Within rev-vdW-DF2, the reaction Mo(CH2CHCHCH2)3* → Mo(CH2CHCHCH2)2(CH2CHCCH2)* + H* on Mo(110) precovered with 1.7 CH2CHCHCH2 per nm² (1.75 nm² cell) (remark: this method missed its lab check on clean surfaces' barriers) is found to have an activation energy from the adsorbed reactant of 0.67 eV. Within optB88-vdW//rev-vdW-DF2, Ir(CH2CHCH2)3* dissociation into Ir(CH2CHCH2)2* and CH2CHCH2* on Ir(211) with 7.7 preadsorbed NH per nm² (cell cross-section 1.82 nm^2) (remark: the same calculation in rev-vdW-DF2 missed its lab check on clean surfaces' barriers) is found to have an activation energy from the adsorbed reactant of 0.54 eV, a transition-state energy relative to the gas-phase reactant of -1.18 eV and a TS energy shift, covered minus clean surface, gas-referenced of 3.95 eV. AlH(CH3)2* → Al(CH3)2* + H* on Al/Ni-terminated NiAl(110) with 1.2 iPr-amd per nm² (1.64 nm² cell, iPr-amd: N,N'-diisopropylacetamidinate) was studied in r2SCAN+rVV10//rev-vdW-DF2 (remark: the same calculation in rev-vdW-DF2 missed its lab check on clean surfaces' barriers), where its activation energy from the adsorbed reactant equals 0.05 eV, its reverse reaction barrier with respect to separately adsorbed products equals 0.28 eV and its transition-state energy relative to the gas-phase reactant equals -1.93 eV. the reaction Ru(CH3C(O)CHC(CH2)O)(acac)(CO)2* → Ru(acac)(CO)2* + CH3C(O)CHC(CH2)O* on Al/Ru-terminated RuAl(110) (acac: acetylacetonate) was studied in optB88-vdW//rev-vdW-DF2 (remark: the same calculation in rev-vdW-DF2 missed its lab check; the barrier may be far too high, as the path may not begin at the reactant's lowest pose), where its activation energy from the adsorbed reactant equals 0.51 eV.